Computed values

orthorhombic Cr$_2$TiSi$_6$ [C222, #21] by PBE → modulus of rigidity (G) 136 GPa, E 323 GPa
monoclinic AlNi$_2$KO$_6$ [Cm, #8] by r2SCAN+rVV10 → modulus of rigidity (G) 39 GPa, E 100 GPa
B32 InNa by r2SCAN → modulus of rigidity (G) 17 GPa, E 43 GPa
tetragonal Ir$_2$LaB$_2$ [I4/mmm, #139] by r2SCAN → modulus of rigidity (G) 94 GPa, E 233 GPa
Ti2ZnB2 [Pmmm] by r2SCAN → modulus of rigidity (G) 145 GPa, E 339 GPa
Ti2FeN [P63/mmc] by r2SCAN → modulus of rigidity (G) 69 GPa, E 177 GPa
Hf2VN3 [C2/m] by r2SCAN → modulus of rigidity (G) 176 GPa, E 429 GPa
tetragonal Ga$_3$CuCo [P4mm, #99] by r2SCAN → modulus of rigidity (G) 54 GPa, E 142 GPa
tetragonal Sc$_2$OTe$_2$ [I4/mmm, #139] by r2SCAN+rVV10 → modulus of rigidity (G) 26 GPa, E 62 GPa
tetragonal Cu$_3$Cl$_4$ [I$\bar{4}$2m, #121] by r2SCAN+rVV10 → modulus of rigidity (G) 10 GPa, E 28 GPa
orthorhombic ScB$_2$C [Pbam, #55] by PBE → modulus of rigidity (G) 155 GPa, E 367 GPa
RbAgZrTe3 [P21/m] by r2SCAN+rVV10 → modulus of rigidity (G) 12 GPa, E 32 GPa